We ran r2SCAN+rVV10 on a surface Mo atom (bonded to 10 Mo, and to Si of the adsorbate; 0.1 Å above the adsorbate-free surface's top heavy atom) beside the adsorbed product of the step SiH3(NiPr2) → SiH3* + NiPr2* on bare Mo(110) (coverage 0.89 per nm²) (remark: the product may have lower forms) and found that its lower end of the Mo–Mo bond-length range is 2.69 Å, its upper end of the Mo–Mo bond-length range is 3.23 Å and its length of the Mo-Si bond to the adsorbed species is 2.57 Å.